amorphous SiO2 with 4.1 OH per nm², Si atom (bonded to 2 H, and to O of the surface) of intact adsorbed SiH2, coverage 0.69 per nm² by r²SCAN ΔSCF on r²SCAN+rVV10 geometries (remark: not checked against measurements; one small patch, and a learned potential made the glass; the surface is metastable, as it has a lower form; at best metastable, as a reacted form is lower) -> Si 2p3/2 XPS peak shift in binding energy, referenced to Si with 2 bonded H neighbours in SiH2 vapour -2.13 eV, ΔBE_initial(Si 2p3/2) vs. Si bonded to 2 H in SiH2(g) -0.61 eV, electronic relaxation part of the silicon 2p3/2 XPS shift, referenced to Si attached to 2 H in SiH2 vapour -1.52 eV
Ge at the Σ17 (530)[001] symmetric tilt grain boundary in bcc Mo, one solute atom per 0.87 nm² by DFT-r2SCAN (remark: not checked against measurements) -> FS segregation energy with the solute staying at the site exposed by cleavage, substitutional site in bulk Mo as zero (negative = bound) -2.13 eV